At the HISS level, V3WIr4 (#44) (remark: doubtful: it includes the strain energy of another functional's geometry) shows an energy of mixing from VIr and WIr in the Cmmm structure of -0.533 meV/atom.

At the HSEsol level, the point defect P_Te in V3Te2 (#139) (sublattice concentration 1/10) shows a density of states within about 0.4 eV of the Fermi level of 0.552 states/eV per atom.

At the PET-MAD-S 1.6 (machine-learned potential) level, CdHgSeTe (#160) shows a volume of 32.4 Å³ per atom.

According to r2SCAN+rVV10, the point defect Fe_Zn in zinc metasilicate ilmenite (sublattice concentration 1/8) has a net spin moment of the cell of 4 μB and a largest spin moment on one atom of 3.485 μB.

At the PET-OMat-S (machine-learned potential) level, TiVC (#109) shows a volume of 12.1 Å³ per atom.

According to DFT (LDA), the (11-20) surface of Mg4IrPtSi2 (P-6m2) (4.2 Å film) has a density of states within about 0.2 eV of the Fermi level of 0.538 states/eV per atom.

According to vdW-DF3-opt1, the (100) surface of MgZn2Se3 (#119) (thickness t = 4.0 Å) has an electron affinity of 3.70 eV.

According to revPBE0, SrBi2O4 (#166) has a calculated widest gap near the Fermi level of 3.971 eV and a calculated gap between filled and empty levels of 3.971 eV.